First-principles data

crystal & space group & system & functional & remark & result \\
\hline
RbFeCl3 & Pm-3m & - & SCAN+rVV10 & doubtful: the average over energy may be far from the value at the Fermi level itself, and can even change the other way & density of states N(E) averaged over approximately E_F ± 0.4 eV 0.828 states/eV per atom \\
Nb15 Sn1 & Pm-3m & - & GGA-PBEsol & - & density of states N(E) averaged over approximately E_F ± 0.4 eV 1.129 states/eV per atom \\
Co2 Ge3 Zr1 & I4/mmm & - & GGA-PBEsol & - & density of states N(E) averaged over approximately E_F ± 0.4 eV 0.637 states/eV per atom \\
Mg1 O3 V1 & R-3 & ferromagnetic & PBEsol+SOC & - & density of states N(E) averaged over approximately E_F ± 0.4 eV 0.503 states/eV per atom; highest spin magnetic moment among all atomic sites 0.962 μ_B; largest orbital moment magnitude on any atom 0.021 μ_B \\
ordered Ta0.25Nb0.75AsSe & C2 & at 10 GPa & optB88-vdW & - & density of states N(E) averaged over approximately E_F ± 0.4 eV 0.609 states/eV per atom \\
Ba5YC6 & C2/m & at 2 GPa & GGA-PBEsol & - & density of states N(E) averaged over approximately E_F ± 0.4 eV 1.104 states/eV per atom \\
Hf3 Pd4 Si4 & Immm & - & vdW-DF2 & - & density of states N(E) averaged over approximately E_F ± 0.4 eV 0.401 states/eV per atom \\
magnesium nitride chloride (Mg2NCl) & P-6m2 & - & GGA-PBEsol & - & density of states N(E) averaged over approximately E_F ± 0.4 eV 0.667 states/eV per atom \\
Ba6 Bi3 O2 & I4/mmm & - & BEEF-vdW & - & density of states N(E) averaged over approximately E_F ± 0.4 eV 0.727 states/eV per atom \\
B1 Hf1 Zr1 & C2/m & - & vdW-DF3-opt1 & - & density of states N(E) averaged over approximately E_F ± 0.4 eV 0.617 states/eV per atom \\
In4Pd6SnPb & C2/m & - & HISS & - & density of states N(E) averaged over approximately E_F ± 0.4 eV 0.221 states/eV per atom \\
MgCdCu3Sn & P63mc & on the lattice of MgCdCu3Ga & HSE12 & - & density of states N(E) averaged over approximately E_F ± 0.4 eV 0.194 states/eV per atom \\